{"compound": "Pd6AgZn5", "space_group": "Immm", "method": "DFT (r2SCAN)", "perceptual lightness L*": 80, "CIELAB a*": 3, "color parameter b*": 5, "CIELAB chroma": 6}
{"compound": "Ti4Pd5Ag", "space_group": "P4/mmm, #123", "method": "DFT (r2SCAN)", "cell volume per atom [Å3/atom]": 16}
{"compound": "Cu3InS4", "space_group": "I-42m, #121", "method": "DFT (r2SCAN)", "mean Cu Bader volume [Å3]": 13.2, "mean In Bader volume [Å3]": 18.2, "mean S Bader volume [Å3]": 23.8}
{"compound": "ScMnCoSi2", "space_group": "I-4m2, #119", "method": "r2SCAN + spin-orbit coupling", "magnetic polarization J (spin only) [T]": 0.59}
{"compound": "Ba2NbF8", "space_group": "Cm, #8", "method": "DFT (r2SCAN)", "conduction-band effective mass along c [m_e]": 9.1}
{"compound": "AgPdTe4", "space_group": "P2/m, #10", "method": "r2SCAN+rVV10", "cell volume per atom [Å3/atom]": 26}
{"compound": "Tl3Pb2UTe6", "space_group": "C2/m, #12", "method": "r2SCAN+rVV10", "theoretical minimum direct band gap [eV]": 0.72, "theoretical band gap with SOC [eV]": 0.67}
{"compound": "Sc2Fe2Co15", "space_group": "R-3m, #166", "method": "DFT (r2SCAN)", "saturation magnetization [T]": 1.52, "Fermi-level spin polarization [%]": -54}